Simulation summary

Calculations on Hg substituting for Al in Ba2Al in I4/mmm (1 in 9) with PBEsol yield a density of states within about 0.4 eV of the Fermi level of 0.879 states/eV per atom.
With r2SCAN, we obtain for the (0 1 0) surface of Sc2AlNbO7 in Cm, no. 8 (t_film = 13.3 Å) a surface energy of 1.32 J/m².
Calculations on a freestanding sheet of Pt2S3Se in P2/m, no. 10 (layer count 1) with HSE06+D3 yield a computed band gap of 2.46 eV.
Calculations on NiAg2Al4 in I4mm, no. 107 with PBEsol (remark: doubtful: the cell is unstable against strain in DFT) yield an elastic constant C11 of 157.4 GPa, an elastic constant C12 of 88.10 GPa, an elastic constant C13 of 91.53 GPa, an elastic constant C33 of 137.8 GPa and an elastic constant C44 of -81.69 GPa.
Calculations on the (1 0 0) surface of CoSn4 in P4/nbm, no. 125 (t_film = 12.4 Å) with PBEsol yield a surface energy of 0.99 J/m².
With v2-sregTM, we obtain for Zr4Co7Ge6 in Im-3m, no. 229 a density of states within about 0.4 eV of the Fermi level of 0.571 states/eV per atom.
With HISS, we obtain for a freestanding sheet of HfNb2Se6 in C2/m, no. 12 (2 monolayers) a computed band gap of 0.00 eV.
Calculations on the (1 0 0) surface of GdCuOSe in P4/nmm, no. 129 (t_film = 7.8 Å) with TASK yield a largest spin moment on one atom of 6.753 μB.